Computed values

PET-OMat-S (machine-learned potential) predicts that lithium cadmium boride (LiCdB2) (space group P-6m2) (superlattice, 1/1 stacking) has a formation energy of 0.19 eV/atom.